reaction MoCp(CO)2(NO)* → Mo(cyclo[CCHCHCHCH])(CO)2(NO)* + H* on Mo(321) by harmonic transition-state theory on rev-vdW-DF2 (remark: this method missed its lab check on barriers; an adsorbate's ring lies on the surface, and has nearly left its metal; it probably has a faster way to split) → log₁₀(k_−1/s⁻¹), reverse step, per site with θ = 1 for each reacting adsorbate, T = 300 °C -2.4
bare monoclinic-phase ZrO2 (-111) substrate, C atom (in C2H5; bonded to 3 H and C, and to Zr of the surface) of the adsorbed product of the step ZnEt* → Zn* + Et* (earlier: ZnEt2 dissociates at its bond to Et), coverage 0.75 per nm² by r2SCAN+rVV10 (remark: the product may have lower forms) → shortest C–H bond length 1.09 Å, d_max(C–H) 1.10 Å, r(C-C) 1.53 Å, C–Zr bond length to the surface 2.88 Å, height z (z = 0 at the top heavy atom of the adsorbate-free surface) 1.6 Å
amorphous Si3N4 with 4.3 × 10¹⁴ F/cm² and 4.3 × 10¹⁴ NH/cm², etch step (*N)2(*NH)SiF + HF(g) → (*N)2SiF2···*NH2 (HF adding across the Si-N back bond (to *NH)), at the Si that starts bonded to F at 1.59, N at 1.69, N at 1.80 and N at 1.84 Å, 1.16 nm² cell by HSE06-D3(BJ)//r2SCAN+rVV10 (remark: r2SCAN+rVV10 missed its lab check on barriers; its edge-sharing tetrahedra may be unusually reactive; one patch of a glass that a learned potential made; one site of one small amorphous model; other bonds change too; the surface is metastable, as it has a lower form) → backward barrier 4.03 eV
boron-doped Si3Ge (P-4m2) containing 3.8×10²⁰ cm⁻³ of substitutional B_Si (1.04% of that sublattice), ordered alloy, periodic array of neutral dopants, site beside 4 Si, at the undoped r2SCAN lattice, site symmetry -42m by DFT (r2SCAN) (remark: the same calculation in HSE06 missed its lab check; another form is close in energy, and other methods may prefer it) → rigid-band optical mass change on switching on spin-orbit coupling (undoped host at the same hole concentration) 8 %
SiH3CH3 adsorbed at 5.7 CO nm⁻² precoverage on the Ni-terminated δ-Ni2Si(100) surface (axes b<a<c), 1.05 nm² cell by rev-vdW-DF2 (remark: this method missed its lab check on clean surfaces; the layer rearranges into a higher form than its reference, and a lower one may exist; it may split as it lands) → ΔE_ads relative to the clean surface (positive = weaker adsorption) 0.41 eV
gaseous GaFBr, name: bromofluorogallium by binary-encounter-Bethe (BEB) theory on G0W0 levels//ωB97X-D3(BJ) (remark: not checked against measurements) → total electron impact ionisation cross-section at 10 eV 0.0355 Å², total electron impact ionisation cross-section at 12 eV 0.344 Å², total electron impact ionisation cross-section at 15 eV 1.42 Å², total electron impact ionisation cross-section at 20 eV 3.30 Å², total electron impact ionisation cross-section at 30 eV 5.68 Å², total electron impact ionisation cross-section at 50 eV 7.66 Å²
InGaZnO4 (amorphous, low density, 4.75 g/cm³), H atom (neighbours In at 1.79 Å (which has 4 O), In at 2.07 Å (5 O); nearest O at 2.70 and 2.84 Å) at an O vacancy holding two H (charge 0; as two H on metals; the missing O was bonded to 2 In, 1 Ga and 1 Zn; nearest metals In at 2.0 Å, Ga at 2.3 Å, Zn at 2.6 Å, In at 2.6 Å and Zn at 3.5 Å) by LAK on r2SCAN geometries (remark: such values missed their lab check, which had only other elements; a learned potential made the glass; includes a lasting rearrangement of the glass) → ²H C_Q 0.069 MHz, electric-field-gradient (EFG) asymmetry η 0.11
α-cristobalite SiO2(101) surface with 4.9 single silanol groups per nm², band of the bend of OH bonded to Al and Si (one mode per cell) at the reacting site after the step Al-O-H* + Hf(NMe2)4 → Al-O-Hf(NMe2)3* + HNMe2 (earlier: AlMe3 monomer binds at O-H and loses Me as CH4, then H2O replaces the grafted group's Me with OH, releasing CH4 (twice)), 1.6 nm² cell by r2SCAN+rVV10 (remark: such values missed their lab check in r2SCAN+rVV10; the product may have lower forms) → harmonic frequency ω 1225 1/cm, harmonic wavenumber ν̃ of the deuterated analogue (D instead of H) 927 1/cm
gaseous WHEt5, name: pentaethylhydridotungsten by B2GP-PLYP-D3(BJ)//ωB97X-D3(BJ) (remark: not checked against measurements) → adiabatic IP (cation undergoes rearrangement) 5.55 eV, electron affinity at the fixed neutral geometry 0.20 eV, adiabatic EA (anion rearranges during geometry optimization) 1.00 eV, VDE (rearranged anion) 1.50 eV
bare bixbyite In2O3(111), etch step *OH + *OH → *O + H2O(g) (H2O forming from OH and a neighbouring OH; once the site has reacted with 2 HCl), 1.78 nm² cell by r2SCAN+rVV10 (remark: charges from the smooth valence density) → Bader charge of the reacting H atom at the transition state 0.65 e
wurtzite gallium mononitride [P6_3mc], defect pair of B replacing Ga and Sc replacing Ga, charge 0, Cs symmetry by PBEsol at r2SCAN's lattice → ⟨d(B–N)⟩ over 3 N neighbors of the defect B 1.633 Å
zirconium(IV) silicate (ZrSiO4) [I4_1/amd], defect pair of F replacing O and an O monovacancy, charge 0, spin 1/2, about Cs symmetry, nucleus: Zr with 7 O at 2.08 to 2.29 Å and 1 F at 2.09 Å, 4.37 Å from the atom with the most spin by DD-PBE0 on HSE06 geometries (remark: hardly checked against measurements for such a metal; this charge is never the stable one; much of the isotropic part may be the PAW potential's error; the isotropic part is numerically unsure by about 3 MHz; the orbital term is left out, and may be large; the isotropic part lacks core polarization) → a_iso(⁹¹Zr) -9.95 MHz
alpha-Al2O3 [R-3c], interstitial Al, net spin 0 μB at charge +3 and 1 μB at charge +2 by DD-r2SCAN (remark: one charge is never the lowest (negative U); such values missed their lab check) → vertical optical transition energy for electron ionization at q = +2 5.47 eV, vertical emission energy for recombination of a valence band hole with the defect in charge state +2 4.68 eV
otherwise clean AlAs(110), reaction H* + H* → H2(g) (recombinative desorption) at two bonded surface atoms (Al-H and As-H), 1.36 nm² cell by r2SCAN+rVV10 → zero-point correction to the reaction barrier -0.07 eV, zero-point energy correction to ΔE, products separated -0.11 eV
HCOOH* → COOH* + H* on Ir(111) already carrying 7.8 × 10¹⁴ Cl adatoms/cm², 1.03 nm² cell by r2SCAN+rVV10//rev-vdW-DF2 (remark: the same calculation in rev-vdW-DF2 missed its lab check on clean surfaces' barriers; the layer rearranges into a higher form than its reference, and a lower one may exist; the search may have missed a lower arrangement of the layer; it binds differently on the clean surface) → TS energy shift, covered minus clean surface, gas-referenced 0.44 eV
TiSi2 (Strukturbericht C54), (113) twin boundary, Sn on Ti site, one solute atom per 0.72 nm², with a the shortest axis and c the longest by DFT (r2SCAN) (remark: not checked against measurements; the fracture surfaces are metastable) → effect of solute on work of separation, per solute atom, Rice-Wang (positive = cohesion-enhancing, negative = embrittling), ground-state solute site on either fracture surface -2.50 eV, segregation-induced change in ideal work of fracture per unit area, solute at its most stable site on either fracture surface -0.56 J m-2, energy to transfer the solute from a substitutional site in bulk TiSi2 to its most stable site on either fracture surface -4.56 eV
aminated (001)-oriented monoclinic HfO2 with surface densities of 3.8 nm⁻² for bridging NH2 and 3.8 nm⁻² for bridging OH, F atom (in F2N; bonded to N; F-N 1.44 Å) of reacted NF3 (split into F2N (on N) and F (on Hf)), coverage 0.95 per nm² by HSE06 ΔSCF on r2SCAN+rVV10 geometries (remark: its lab check passed, but had no case like this; the surface is metastable, as it has a lower form; other products may be lower; less sure, as electrons probably drifted into a level that the hole pulls down) → F 1s binding energy (referenced to the vacuum level of the adsorbate-free surface, calibrated to one measured line) 691.34 eV
clean Ta(110), ordered monolayer of the phosphonic acid C11H26NO3P (R-PO(OH)2 → RPO3H* + ½ H2, R = 11-aminoundecyl), 3.72 molecules per nm², 2 per cell by r2SCAN+rVV10 on rev-vdW-DF2 geometries (remark: this kind of calculation missed its lab check; such changes were mostly too negative; its size may be too small, as electrons may leak into the layer) → ΔΦ -3.44 eV
Si-terminated NbSi2(10-12) surface with one Si atom at 1.9 Å depth replaced by Nb by rev-vdW-DF2 → vertical offset of Nb above the highest atoms of the clean substrate -1.90 Å, distance of Nb from the ideal lattice position 0.19 Å, interatomic distance between Nb and the closest other Nb 2.60 Å, shortest d(Nb–Si) 2.65 Å, Nb Bader charge 0.54 e, maximal displacement magnitude among host atoms 0.69 Å
RhCl(CO)2 adsorbed on Rh(211) precovered with 7.5 CH3 per nm², 1.07 nm² cell by rev-vdW-DF2 (remark: the layer rearranges into a higher form than its reference, and a lower one may exist) → shortest adsorbate-surface Rh-Rh bond length 2.59 Å, shortest C–Rh bond length between adsorbate and surface 2.00 Å, shortest Cl–Rh bond length between adsorbate and surface 2.42 Å, longest Rh–C bond in the adsorbed species 1.98 Å, C-O bond length of the adsorbed species 1.18 Å, Rh-Cl bond length of the adsorbed species 2.40 Å
MgZnO2 (Pmc21) with Ce on 6.25% of the Mg sites (1.3×10²¹ cm⁻³), ordered alloy, periodic array of neutral dopants, at the undoped r2SCAN lattice, no spin-orbit coupling by LAK on r2SCAN geometries (remark: the same calculation in HSE06 missed its lab check) → m*_opt along a (rigid-band model of the undoped host at the same electron density) 0.496 m_e, rigid-band electron optical mass along [010] of the dopant-free host at the same carrier concentration 0.514 m_e, rigid-band optical mass m*_opt along c of the undoped crystal at matched electron density 0.505 m_e
additional F atom in a-Ta50N32O18, in one cell, at the highest saddle of the easiest endless path, with nearby atoms Ta 1.99, Ta 2.12, N 2.28 Å away by DFT (r2SCAN) (remark: a learned potential made the glass) → F Bader charge -0.79 e, estimated partial volume per F atom 13.6 Å^3, Δr_max over all host atoms (found for N) 1.44 Å
InP [F-43m], Si on P's site at the In core of the Lomer edge dislocation, Burgers vector 1/2⟨110⟩, line along ⟨110⟩, glide plane (001), core structure: 5/7 ring, one defect per 16.7 Å of line by DFT (r2SCAN) (remark: not checked against measurements; the crystal between the cell's cores is strongly sheared) → Fermi level above the bulk VBM at which the defect in the bulk changes between charge states 0 and -1 0.08 eV
a-In–Ga–Zn–O with cation ratio In:Ga:Zn = 2:1:1, O atom (bonded to 3 In; 2.93 Å from the defect) at an O vacancy with one H 2.6 Å away (charge -1; as H on metal; the missing O was bonded to 3 In; the metals nearest to the vacant site are In at 1.7 Å, In at 1.8 Å, In at 2.3 Å, In at 3.1 Å and Ga at 3.4 Å) by HSE06 on r2SCAN geometries (remark: such values missed their lab check; a learned potential made the glass; it may ionize in a larger cell; metals trap two of the electrons, and in HSE06 such forms are almost never as stable as charge +1) → ¹⁷O QCC (C_Q) 4.35 MHz